crystal & case & method & remark & zinc-67 quadrupolar coupling C_Q [MHz] \\
\hline
amorphous InGaZnO4 of low density (4.75 g/cm³) & Zn atom (bonded to 4 O at 1.93 to 2.10 Å), defect-free, quenched sample 8 & HSE06 on r2SCAN geometries & such values missed their lab check; a learned potential made the glass & 27.9 \\